Formula	Case	Functional	Remark	Activation energy (E$_a$) relative to the adsorbed reactant state [eV]
the reaction Ru(cod)(CO)3* → Ru(CO)3* + cod* on Ru(0001) precovered with 10.1 H per nm²	1.59 nm² cell, cod: 1,5-cyclooctadiene	rev-vdW-DF2	this method missed its lab check on clean surfaces' barriers; a bond is so stretched that an adsorbate may be little more than its pieces; a ligand is bound by another atom than usual; the search may have missed a lower arrangement of the layer; only an estimate, as no saddle converged	2.61
bond cleavage in BH$_3$* to yield BH$_2$* and H* on Mo(110) with an acetylacetonate adlayer of 2.3 ligands nm⁻²	1.75 nm² cell, acac: acetylacetonate	RPBE//rev-vdW-DF2	the layer has a lower arrangement that the search missed; the barrier may be too high, as the path starts above the reactants' lowest state	0.45
breakdown of CH$_3$CO already adsorbed on iridium (100) into CH$_3$* and CO*	-	rev-vdW-DF2	this method missed its lab check	1.29
elementary step AlCl3* → AlCl2* + Cl* on NiAl(110) (Al/Ni termination, CO precoverage 8.5 nm⁻²)	surface cell area 0.94 nm²	rev-vdW-DF2	this method missed its lab check on clean surfaces' barriers; the barrier may be too high, as the path starts above the reactants' lowest state; the saddle has no imaginary mode on a rigid slab	0.45
the reaction Rh(cod)(Cp)* → Rh(Cp)* + cod* on Rh(111) precovered with 7.6 CO per nm²	1.57 nm² cell, cod: 1,5-cyclooctadiene	RPBE//rev-vdW-DF2	the barrier may be too high, as the path starts above the reactants' lowest state; DFT didn't follow the whole path; the reactant is unbound in this method, so this means little	3.17